Simulation summary

Formula  Case  Theory  Remark  Thermochemical threshold at 0 K [eV]
gas-phase ion-pair formation e⁻ + SiCl3(iPr-amd) → SiCl2(iPr-amd)⁺ + Cl⁻ + e⁻  iPr-amd: N,N'-diisopropylacetamidinato  PBE0-D3(BJ)//ωB97X-D3(BJ)  not checked against measurements  5.52
gas-phase dissociative ionization e⁻ + Cr(CO)4(NMe3) → Cr(CO)4⁺ + NMe3 + 2 e⁻  -  r²SCAN-D4//ωB97X-D3(BJ)  not checked against measurements; a ground state's spin is unsure  9.27
the gas-phase dissociative electron attachment e⁻ + YEt2(OH) → YEt(OH)⁻ + C2H5  -  PBE0-D3(BJ)//ωB97X-D3(BJ)  not checked against measurements  1.81
gas-phase ion-pair formation e⁻ + BMe2(acac) → BMe2⁺ + acac⁻ + e⁻  acac: acetylacetonato  ωB97M-V//ωB97X-D3(BJ)  not checked against measurements  8.82
gas-phase dissociative ionization e⁻ + MoO2(NMe2)2 → MoO2(NMe2) + NMe2⁺ (rearranged) + 2 e⁻  -  PBE0-D3(BJ)//ωB97X-D3(BJ)  not checked against measurements  9.18
gas-phase dissociative electron attachment e⁻ + In(SiMe3)Cl2 → In(SiMe3)Cl⁻ + Cl  -  CCSD(T)//ωB97X-D3(BJ)  not checked against measurements  1.95
the gas-phase dissociative electron attachment e⁻ + MgCp(OSiMe3) → MgCp + OSiMe3⁻  -  ωB97M-V//ωB97X-D3(BJ)  not checked against measurements  2.16
gas-phase dissociative electron attachment e⁻ + Ta(NEt)F3 → Ta(NEt)F2 + F⁻  -  CCSD(T)//ωB97X-D3(BJ)  not checked against measurements  3.13
gas-phase negative ion formation via e⁻ + GeCl₃(OSiH₃) → GeCl₂(OSiH₃)⁻ + Cl  -  CCSD(T)//ωB97X-D3(BJ)  not checked against measurements  0.20
gas-phase dissociative ionization e⁻ + NiF(iPr-amd) → Ni(iPr-amd)⁺ + F + 2 e⁻  iPr-amd: N,N'-diisopropylacetamidinato  r²SCAN-D4//ωB97X-D3(BJ)  not checked against measurements  11.23
gas-phase dissociative electron attachment e⁻ + AlCl2(iPr-amd) → AlCl(iPr-amd)⁻ + Cl  iPr-amd: N,N'-diisopropylacetamidinato  r²SCAN-D4//ωB97X-D3(BJ)  not checked against measurements  4.52
gas-phase dissociative ionization e⁻ + MnCp(CO)(OH2) → Mn(CO)(OH2)⁺ + Cp + 2 e⁻  -  ωB97M-V//ωB97X-D3(BJ)  not checked against measurements; a ground state's spin is unsure  8.87
the gas-phase dissociative ionization e⁻ + MnCp(CO)(NH3) → Mn(CO)(NH3) + Cp⁺ + 2 e⁻  -  r²SCAN-D4//ωB97X-D3(BJ)  not checked against measurements; a ground state's spin is unsure  11.83
gas-phase dissociative electron capture by [Fe(CO)₃(py)] producing [Fe(CO)₃]⁻ and neutral pyridine  py: pyridine  ωB97M-V//ωB97X-D3(BJ)  not checked against measurements; a ground state's spin is unsure  -0.04
gas-phase dissociative electron attachment e⁻ + BMe(NMe2)2 → B(NMe2)2 + CH3⁻  -  CCSD(T)//ωB97X-D3(BJ)  not checked against measurements  4.21
gas-phase ion-pair formation e⁻ + PH2(hmds) → PH2⁻ + hmds⁺ (rearranged) + e⁻  hmds: bis(trimethylsilyl)amido  r²SCAN-D4//ωB97X-D3(BJ)  not checked against measurements  7.71